1. α-cristobalite SiO<sub>2</sub>(101) with 4.9 Q³ silanols/nm², O atom (in C3H7O2Si; bonded to C and Si) of the adsorbed product of the step O-SiMe2(NMe2)* + HCOOH → O-SiMe2(O2CH)* + HNMe2 (earlier: SiMe2(NMe2)2 binds at O-H and loses NMe2 as HNMe2), coverage 0.61 per nm²: PBEsol ΔSCF on r2SCAN+rVV10 geometries (remark: its lab check passed, but had no case like this; the product may have lower forms) core-level O 1s binding energy (from the vacuum level of the adsorbate-free surface, calibrated to one measured line) 539.56 eV, core-level O 1s binding-energy shift (relative to the substrate's own line) 1.62 eV
2. hydroxylated monoclinic HfO2(-111), with 2.3 terminal OH and 2.3 bridging OH per nm², surface O atom (bonded to 3 Hf, and to Zn of the adsorbate; 1.6 Å below the adsorbate-free surface's top heavy atom) beside intact adsorbed ZnEt2, coverage 0.76 per nm²: r2SCAN ΔSCF on r2SCAN+rVV10 geometries (remark: its lab check passed, but had no case like this) core-level O 1s binding energy (from the vacuum level of the adsorbate-free surface, calibrated to one measured line) 534.95 eV, core-level O 1s binding-energy shift (relative to the substrate's own line) -0.25 eV, initial-state part of the O 1s shift (relative to the substrate's own line) -0.26 eV, final-state (screening) part of the O 1s shift (relative to the substrate's own line) 0.01 eV
3. amorphous InGaZnO<sub>4</sub> with 6.9 OH groups/nm², surface O atom (bonded to Ga and In, and to Mo of the adsorbate; 2.0 Å below the adsorbate-free surface's top heavy atom) beside intact adsorbed MoO2Cl2, coverage 0.86 per nm²: HSE06 ΔSCF on r2SCAN+rVV10 geometries (remark: its lab check passed, but had no case like this; one small patch, and a learned potential made the glass; the surface is metastable, as it has a lower form; partly dissociated, with a bond stretched by over 18%; at best metastable, as a reacted form is lower; a bond of the surface opens) core-level O 1s binding energy (from the vacuum level of the adsorbate-free surface, calibrated to one measured line) 535.43 eV, core-level O 1s binding-energy shift (relative to the substrate's own line) 0.89 eV
4. clean NiAl(110) slab, O atom (in OH; bonded to H, and to Al and Ni of the surface; donating an H bond to O) of reacted acetic acid (split into C2H3O (on Al and Ni) and OH (on Al and Ni)), coverage 1.08 per nm²: PBEsol ΔSCF on r2SCAN+rVV10 geometries (remark: its lab check passed, but had no case like this; other products may be lower) core-level O 1s binding energy (from the Fermi level, calibrated to one measured line) 531.39 eV
5. clean c-TaN(100) with a distorted structure, O atom (in OH; bonded to H, and to Ta of the surface) of reacted acetic acid (split into C2H3O (on Ta) and OH (on Ta)), coverage 0.65 per nm²: PBEsol ΔSCF on r2SCAN+rVV10 geometries (remark: its lab check passed, but had no case like this; the thin slab distorts; the surface is metastable, as it has a lower form; the slab is probably too thin, so it may be 0.4 eV off; other products may be lower) core-level O 1s binding energy (from the Fermi level, calibrated to one measured line) 531.36 eV
6. amorphous Al2O3 between Mo(110) electrodes with 6.2 more O per nm², O atom (bonded to 3 Al at 1.74 to 1.92 Å; 3.1 Å from the defect's centre; 3.5 Å into the amorphous Al2O3 from the electrode's outer plane) at interstitial N (1.3 Å outside the electrode's outer plane) in a stack: LAK ΔSCF on r2SCAN geometries (remark: atoms' shifts narrowly missed their lab check; one small model of the interface; the stack has a lower, rebuilt form; includes a wider rearrangement of the stack; the oxide's binding energies are probably too high) core-level O 1s binding energy (from the Fermi level, calibrated to one measured line) 531.57 eV
7. MIM structure with a monoclinic HfO<sub>2</sub>(010) dielectric and TiN(001) electrodes, O atom (bonded to 2 Hf at 1.99 to 2.01 Å and 1 Ti at 2.36 Å; 2.0 Å from the defect's centre; 2.3 Å into the monoclinic HfO2(010) from the electrode's outer plane) at an O vacancy (4.2 Å into the monoclinic HfO2(010) from the electrode's outer plane) in a stack: LAK ΔSCF on r2SCAN geometries (remark: atoms' shifts narrowly missed their lab check; one small model of the interface; the stack has a lower, rebuilt form; atoms move off their sites; the oxide's binding energies are probably too high) core-level O 1s binding energy (from the Fermi level, calibrated to one measured line) 531.08 eV
8. clean (0001)-oriented α-Al<sub>2</sub>O<sub>3</sub> surface, surface O atom (bonded to 5 Al; 2.1 Å below the adsorbate-free surface's top heavy atom; one of 3 alike) beside reacted SiCl4 (split into Cl3Si (on Al and O) and Cl (on Al)), coverage 0.73 per nm²: PBEsol ΔSCF on r2SCAN+rVV10 geometries (remark: its lab check passed, but had no case like this; other products may be lower) core-level O 1s binding energy (from the vacuum level of the adsorbate-free surface, calibrated to one measured line) 536.04 eV, core-level O 1s binding-energy shift (relative to the substrate's own line) 0.58 eV